DFT results

crystal  space group  case  measured  functional  remark  result
PbBaAsBr  Pmm2  lattice parameters set to BaPbAsI values  -  HSE06@PBE  -  computed bandgap energy 0.6 eV
Ta2NS  Amm2  -  -  PBEsol  doubtful: the result may have an error that comes from the set-up or the analysis  average N-site bond length (first coordination sphere) 2.185 Å
TiRuSnLaO6  F-43m  -  -  PBE  -  density of states within about 0.2 eV of the Fermi energy 0.322 states/eV per atom; spin polarization P close to the Fermi level -73.49 %; maximum spin magnetic moment on a single atom 0.760 μ_B
Mn  Fm-3m  -  Mn (I-43m): density 7.4 g/cm³ (293 K)  LDA  -  crystal density 9.036 g/cm³; mean nearest-neighbour distance 2.426 Å; unit-cell edge length a 3.431 Å; average Mn-site bond length (12 nearest neighbors) 2.426 Å